DFT results

Q: What does sX-LDA give for the (010) surface of Cd2ZnSeTe2 (Cmc21) (3.8 Å film)?
A: The ionization energy is 6.09 eV.

Q: What does HSEsol give for the (100) RbNaSe surface (P4/nmm) (slab thickness = 9.6 Å)?
A: The ionization energy is 4.10 eV.

Q: What does SCAN+rVV10 give for the (100) Y2Se2Te surface (Immm) (slab thickness = 8.4 Å)?
A: The ionization energy is 4.82 eV.

Task: estimate the DFT-PBEsol result for a free-standing 2D crystal of strontium dithionate (R3) (3-layer-thick film) (remark: doubtful).
Answer: ionization energy 8.14 eV

Task: estimate the PBEsol+D3(BJ) result for the (110) In2BiO5 surface (C2/c) (slab thickness = 10.0 Å) (remark: doubtful: the cells may differ in a second way, such as a distortion that only some of them made, so their differences needn't come from the stated change).
Answer: ionization energy 6.70 eV

Task: estimate the BLYP result for the (11-20) K2Na2HgAs2 surface (R-3m) (slab thickness = 10.6 Å).
Answer: ionization energy 2.38 eV

Q: What does r2SCAN+D3(BJ)-ATM give for the (010) SrCuInSe3 surface (P21/m) (slab thickness = 10.1 Å)?
A: The ionization energy is 5.09 eV.

Task: estimate the WC result for the (010) Li4CuNCl2 surface (Immm) (slab thickness = 14.7 Å) (remark: doubtful: the smearing may have much effect on the result).
Answer: ionization energy 1.75 eV

Q: What does r2SCAN+rVV10 give for the (11-20) Si4CGe3 surface (P3m1) (slab thickness = 3.7 Å)?
A: The ionization energy is 5.25 eV.

Task: estimate the HISS result for the (11-20) surface of Na3LaCl6 (R-3) (7.0 Å film).
Answer: ionization energy 8.49 eV

Q: What does DFT (r2SCAN) give for the (11-20) RaGaAs surface (P3m1) (slab thickness = 10.9 Å)?
A: The ionization energy is 3.05 eV.

Q: What does r2SCAN+D3(BJ)-ATM give for the (11-20) BeZn4S5 surface (R3m) (slab thickness = 7.4 Å)?
A: The ionization energy is 6.43 eV.